DFT results

formula & space group & system & functional & remark & electron affinity [eV] \\
\hline
SrVZnF6 & P312 & (11-20) surface, 5.4 Å film & HISS & - & 2.0 \\
monoclinic V2CdBr6 & C2/m, monoclinic & atomically thin sheet, 1-layer & rVV10 & not the ground state & 3.9 \\
InSbS & C2/m & sheet, 1 layer & r2SCAN+D4 & - & 3.4 \\
monoclinic PtS2Cl2 & C2/m, monoclinic & atomically thin sheet, 1-layer & HSE06+D3 & - & 6.0 \\
cubic Ba2AuP & Fm-3m, cubic & (110) face, film thickness 8.3 Å & HSE03 & - & 2.5 \\
hexagonal SiSn & P6_3mc, hexagonal & (11-20) face, 6.3 Å thick hydrogen-passivated film & HSE06 & - & 2.8 \\
monoclinic Pt2Se3Te & P2/m, monoclinic & atomically thin sheet, 1-layer & r2SCAN+rVV10 & - & 4.8 \\
GeAsSe & C2/m & sheet, 2 layers & LDA & - & 4.3 \\
monoclinic In2GaAl2As5 & C2, monoclinic & (100) face, film thickness 9.2 Å & r2SCAN-L & - & 3.6 \\
BaMgF4 & - & (010)-oriented film, approx. thickness 7 Å, H instead of the outermost F & r2SCAN & - & 1.9 \\
orthorhombic InGa4As4Sb & Imm2, orthorhombic & (100) face, film thickness 6.2 Å & r2SCAN & - & 4.7 \\
triclinic CsSnS3 & P-1, triclinic & (110) face, film thickness 14.4 Å & r2SCAN+rVV10+SOC & - & 3.1 \\